DFT results

r2SCAN+rVV10 predicts that K2NiF4-type Rb2ZnF4 has a theoretical band gap of 5.10 eV.
DFT (r2SCAN) gives tetragonal MgIn2S4 (I-4) a density ρ of 3.54 g/cm3 and an energy relative to competing phases of 40 meV/atom. As measured, MgIn2S4 (spinel, Fd-3m) has a density of 4.132 g/cm³ (X-ray density).
DFT (r2SCAN) gives orthorhombic KNi2VSe4 (Pma2) a formation energy per atom of -0.79 eV per atom.
r2SCAN+rVV10 gives rhombohedral SnAsTe3 (R3m) a density ρ of 6.41 g/cm3, an energy relative to competing phases of 26 meV/atom, an atomisation energy per atom of 2.90 eV per atom and a D(EF) of 0.47 per eV per atom.
hybrid DFT (HSE06) gives orthorhombic Sr2Si (Pnma) a theoretical min. direct gap of 0.79 eV.
r2SCAN+U gives rhombohedral NaCrTc2O6 (R3) a maximum local magnetic moment of 2.36 μ_B and a min(E_non-FM) − EFM of -139.3 meV per magnetic atom.
DFT (r2SCAN) gives tetragonal Hf2TaW2C5 (I4/mmm) a V/N of 11.3 Å³/atom.
r2SCAN+U predicts that Cs6FeMo2O10 (P-1) has a V/N of 26.2 Å³/atom.
DFT (r2SCAN) predicts that tetragonal RbFeCl3 (I4/mcm) has a maximum altermagnetic spin splitting of 0.17 eV, an average altermagnetic spin splitting of 0.044 eV and an E(lowest non-altermagnetic order) − E(lowest altermagnetic order) of -46.1 meV per magnetic atom.
r2SCAN+rVV10 predicts that monoclinic TlB3O5 (C2/c) has a density ρ of 5.50 g/cm3, an energy relative to competing phases of -18 meV/atom and an atomisation energy per atom of 6.32 eV per atom.
r2SCAN+U gives monoclinic Mn7CrO12 (C2/c) a theoretical band gap of 0.12 eV.
r2SCAN+U predicts that orthorhombic K2MnFeF6 (Immm) has a maximum local magnetic moment of 4.22 μ_B, a spontaneous magnetization of 0.08 T and a min(E_non-FM) − EFM of -38 meV per magnetic atom.